| formula | space group | method | result |
|---|---|---|---|
| stannite GaZn2CuSe4 | I-42m, no. 121 | r2SCAN+rVV10 | calculated Kane energy of the transition across the least direct gap 2.55 eV |
| AlGaCaSe4 | I-4, no. 82 | r2SCAN+rVV10 | volume 25.7 Å³/atom |